{"formula": "MgMnSeS", "sg": "Pna21", "xc": "r²SCAN", "density-of-states mass of the electrons [mₑ]": 2.95, "electron mass in the lightest direction [mₑ]": 1.57, "electron mass in the heaviest direction [mₑ]": 3.05, "electrons' distance to the next band at their edge [eV]": 0.10, "density-of-states mass of the holes [mₑ]": 1.72, "hole mass in the lightest direction [mₑ]": 0.86}
{"formula": "Nb3O7Cl", "sg": "Pnma", "xc": "r²SCAN", "remark": "without LO-TO splitting", "highest zone-center phonon [cm⁻¹]": 1003}